Computed values

DFT-PBEsol gives the point defect Ta$_{\mathrm{Sn}}$ in chalcopyrite ZnSnAs$_2$ (substituted fraction x = 1/8) a net spin moment of the cell of 0.926 μB and a largest spin moment on one atom of 0.438 μB.
DFT (LDA) predicts that the point defect P$_{\mathrm{S}}$ (site 4 of 8) in trigonal ZrSn$_3$S$_8$ (space group P3m1, no. 156) (substituted fraction x = 1/24) has a net spin moment of the cell of 1 μB and a largest spin moment on one atom of 0.210 μB.